Within DFT (r2SCAN), fcc NbH$_2$ is found to have a F$_{vib}$(50 K) of 163 meV atom⁻¹, a F$_{vib}$(100 K) of 162 meV atom⁻¹, a F$_{vib}$(200 K) of 156 meV atom⁻¹, a F$_{vib}$(298 K) of 146 meV atom⁻¹, a F$_{vib}$(600 K) of 95 meV atom⁻¹ and a F$_{vib}$(1000 K) of -10 meV atom⁻¹.

HoAsSe [Pnma] was studied in DFT (r2SCAN), where its F$_{vib}$(50 K) equals 25 meV atom⁻¹, its F$_{vib}$(100 K) equals 20 meV atom⁻¹, its F$_{vib}$(200 K) equals -2 meV atom⁻¹, its F$_{vib}$(298 K) equals -35 meV atom⁻¹, its F$_{vib}$(600 K) equals -182 meV atom⁻¹ and its F$_{vib}$(1000 K) equals -436 meV atom⁻¹.

rhombohedral chromium molybdenum oxide (CrMoO$_3$) [R-3] was studied in r2SCAN+U, where its F$_{vib}$(50 K) equals 73 meV atom⁻¹, its F$_{vib}$(100 K) equals 72 meV atom⁻¹, its F$_{vib}$(200 K) equals 66 meV atom⁻¹, its F$_{vib}$(298 K) equals 54 meV atom⁻¹, its F$_{vib}$(600 K) equals -20 meV atom⁻¹ and its F$_{vib}$(1000 K) equals -172 meV atom⁻¹.

Within DFT (r2SCAN), rhombohedral CsClO$_3$ [R3m] is found to have a F$_{vib}$(50 K) of 64 meV atom⁻¹, a F$_{vib}$(100 K) of 59 meV atom⁻¹, a F$_{vib}$(200 K) of 39 meV atom⁻¹, a F$_{vib}$(298 K) of 11 meV atom⁻¹, a F$_{vib}$(600 K) of -111 meV atom⁻¹ and a F$_{vib}$(1000 K) of -326 meV atom⁻¹.

monoclinic tungsten oxide (WO$_3$) [P2$_1$/c] was studied in DFT (r2SCAN), where its F$_{vib}$(50 K) equals 75 meV atom⁻¹, its F$_{vib}$(100 K) equals 74 meV atom⁻¹, its F$_{vib}$(200 K) equals 65 meV atom⁻¹, its F$_{vib}$(298 K) equals 49 meV atom⁻¹, its F$_{vib}$(600 K) equals -34 meV atom⁻¹ and its F$_{vib}$(1000 K) equals -198 meV atom⁻¹.

Within DFT (r2SCAN), orthorhombic tantalum oxide (Ta$_2$O$_5$) [Pbam] is found to have a F$_{vib}$(50 K) of 70 meV atom⁻¹, a F$_{vib}$(100 K) of 67 meV atom⁻¹, a F$_{vib}$(200 K) of 56 meV atom⁻¹, a F$_{vib}$(298 K) of 38 meV atom⁻¹, a F$_{vib}$(600 K) of -55 meV atom⁻¹ and a F$_{vib}$(1000 K) of -232 meV atom⁻¹.

trigonal CoRhAsO$_6$ [P-31c] was studied in r2SCAN+U, where its F$_{vib}$(50 K) equals 75 meV atom⁻¹, its F$_{vib}$(100 K) equals 74 meV atom⁻¹, its F$_{vib}$(200 K) equals 68 meV atom⁻¹, its F$_{vib}$(298 K) equals 55 meV atom⁻¹, its F$_{vib}$(600 K) equals -18 meV atom⁻¹ and its F$_{vib}$(1000 K) equals -170 meV atom⁻¹.

monoclinic NaHoP$_2$O$_7$ [P2$_1$/c] was studied in DFT (r2SCAN), where its F$_{vib}$(50 K) equals 87 meV atom⁻¹, its F$_{vib}$(100 K) equals 85 meV atom⁻¹, its F$_{vib}$(200 K) equals 76 meV atom⁻¹, its F$_{vib}$(298 K) equals 60 meV atom⁻¹, its F$_{vib}$(600 K) equals -22 meV atom⁻¹ and its F$_{vib}$(1000 K) equals -182 meV atom⁻¹.

Within DFT (r2SCAN), tetragonal copper gallium chloride (CuGaCl$_4$) [P-42c] is found to have a F$_{vib}$(50 K) of 30 meV atom⁻¹, a F$_{vib}$(100 K) of 24 meV atom⁻¹, a F$_{vib}$(200 K) of 0.0 meV atom⁻¹, a F$_{vib}$(298 K) of -34 meV atom⁻¹, a F$_{vib}$(600 K) of -182 meV atom⁻¹ and a F$_{vib}$(1000 K) of -437 meV atom⁻¹.

Within DFT (r2SCAN), ScNbCo2Bi2 [Pmn21] is found to have a F$_{vib}$(50 K) of 32 meV atom⁻¹, a F$_{vib}$(100 K) of 28 meV atom⁻¹, a F$_{vib}$(200 K) of 10 meV atom⁻¹, a F$_{vib}$(298 K) of -18 meV atom⁻¹, a F$_{vib}$(600 K) of -149 meV atom⁻¹ and a F$_{vib}$(1000 K) of -382 meV atom⁻¹.

Within DFT (r2SCAN), Ba2Zn7F18 [P-1] is found to have a F$_{vib}$(50 K) of 45 meV atom⁻¹, a F$_{vib}$(100 K) of 42 meV atom⁻¹, a F$_{vib}$(200 K) of 29 meV atom⁻¹, a F$_{vib}$(298 K) of 6 meV atom⁻¹, a F$_{vib}$(600 K) of -105 meV atom⁻¹ and a F$_{vib}$(1000 K) of -311 meV atom⁻¹.

Within DFT (r2SCAN), monoclinic La$_2$Cu(SeO$_3$)$_4$ [P2$_1$/c] is found to have a F$_{vib}$(50 K) of 64 meV atom⁻¹, a F$_{vib}$(100 K) of 61 meV atom⁻¹, a F$_{vib}$(200 K) of 48 meV atom⁻¹, a F$_{vib}$(298 K) of 28 meV atom⁻¹, a F$_{vib}$(600 K) of -72 meV atom⁻¹ and a F$_{vib}$(1000 K) of -258 meV atom⁻¹.

cubic intermetallic Mn$_2$CoAl [F-43m] was studied in DFT (r2SCAN), where its F$_{vib}$(50 K) equals 44 meV atom⁻¹, its F$_{vib}$(100 K) equals 43 meV atom⁻¹, its F$_{vib}$(200 K) equals 32 meV atom⁻¹, its F$_{vib}$(298 K) equals 11 meV atom⁻¹, its F$_{vib}$(600 K) equals -94 meV atom⁻¹ and its F$_{vib}$(1000 K) equals -291 meV atom⁻¹.

Within r2SCAN+U, rhombohedral barium manganese titanium oxide (Ba$_2$MnTiO$_6$) [R-3m] is found to have a F$_{vib}$(50 K) of 61 meV atom⁻¹, a F$_{vib}$(100 K) of 59 meV atom⁻¹, a F$_{vib}$(200 K) of 49 meV atom⁻¹, a F$_{vib}$(298 K) of 31 meV atom⁻¹, a F$_{vib}$(600 K) of -61 meV atom⁻¹ and a F$_{vib}$(1000 K) of -239 meV atom⁻¹.

monoclinic CaGa$_2$O$_4$ was studied in DFT (r2SCAN), where its F$_{vib}$(50 K) equals 67 meV atom⁻¹, its F$_{vib}$(100 K) equals 65 meV atom⁻¹, its F$_{vib}$(200 K) equals 55 meV atom⁻¹, its F$_{vib}$(298 K) equals 38 meV atom⁻¹, its F$_{vib}$(600 K) equals -51 meV atom⁻¹ and its F$_{vib}$(1000 K) equals -224 meV atom⁻¹.

Within DFT (r2SCAN), orthorhombic Ca$_5$Al$_2$Si$_2$N$_8$ [Pbcn] is found to have a F$_{vib}$(50 K) of 78 meV atom⁻¹, a F$_{vib}$(100 K) of 77 meV atom⁻¹, a F$_{vib}$(200 K) of 71 meV atom⁻¹, a F$_{vib}$(298 K) of 57 meV atom⁻¹, a F$_{vib}$(600 K) of -17 meV atom⁻¹ and a F$_{vib}$(1000 K) of -170 meV atom⁻¹.